Calculated properties

IrNi(001) [I4_1/amd], t_film = 7.5 Å by r2SCAN+rVV10 -> work function 5.47 eV
Na5CuO2Te [P4/mmm], neutral Cu self-interstitial (Cu_{i}), cell size N_atoms = 36 by DD-RSH-CAM -> net spin moment of the cell 1 μB
W2O3I2Br2 [P1] by rev-vdW-DF2 -> formation energy -1.39 eV per atom
La3MnAlS7 [P63], Lu substituting for La, 1 in 6 by HSE06 hybrid DFT (remark: not the ground state) -> theoretical widest gap near the Fermi level 2.681 eV, theoretical gap between filled and empty levels 2.681 eV, net spin moment of the cell 10 μB, largest spin moment on one atom 4.487 μB
ordered In0.2Al0.8Sb [I-4] by HISS+SOC -> theoretical smallest direct gap 2.069 eV
ordered Rb2Se0.25S0.25Te0.5 [P2/m] by WC -> theoretical band gap 1.95 eV
2H-zinc selenide, Sc-for-Zn substitution (ScZn), substituted fraction x = 1/24 by DFT-LDA (remark: doubtful: the moment doesn't fit the electron count, so bands are partly filled on this k-mesh) -> theoretical widest gap near the Fermi level 1.204 eV, theoretical gap between filled and empty levels 0.000 eV [experiment: undoped ZnSe (wurtzite, P63mc): band gap = 2.83 eV]
LaRhPdGa2 [P4/nmm], neutral Rh-site vacancy (VRh), cell size N_atoms = 30 by rev-vdW-DF2 -> density of states within about 0.4 eV of the Fermi level 0.580 states/eV per atom
ordered TiTa0.5Nb0.5C2 [Pmmm], neutral Ti-site vacancy (VTi), 32-atom supercell, referenced to the pure elements by HSE06 hybrid DFT (remark: doubtful: it includes the strain energy of another functional's geometry) -> formation energy 6.97 eV
HfSn3S4Se4 [Cm], 2D form, 1 monolayer by HSE06+D3 -> mean distance to the nearest neighbour 2.571 Å, height between the outermost atoms 3.108 Å, lattice constant a 6.457 Å, lattice constant b 7.457 Å
Sc4Pt2AuAg(11-20) [R-3m], t_film = 7.0 Å by DFT (PBEsol) -> density of states within about 0.2 eV of the Fermi level 0.681 states/eV per atom
MnPd4Cu4 [I4/mmm], (100) surface, 7.9 Å film by DFT (PBEsol) -> mean distance to the nearest neighbour 2.532 Å, distance between the film's outermost nuclei 6.602 Å, shortest distance between two atoms 2.485 Å
Mn [Pm-3n], (111) surface, 4.1 Å film by MEAM (force field) -> surface energy 1.55 J/m²
Ti6VSb2 [P-62m], neutral Ti-site vacancy (v_{Ti}) (13-fold site), cell size N_atoms = 27 by HSE12 -> density of states within about 0.4 eV of the Fermi level 0.548 states/eV per atom
GaAl2As3(10-10) [P6_3mc], t_film = 10.4 Å by r2SCAN meta-GGA -> ionization potential 5.42 eV
PtPdAgGa [P4mm], neutral Ga vacancy, 32-atom cell, from the pure elements by r2SCAN+SOC (remark: doubtful: it includes the strain energy of another functional's geometry) -> formation energy 1.67 eV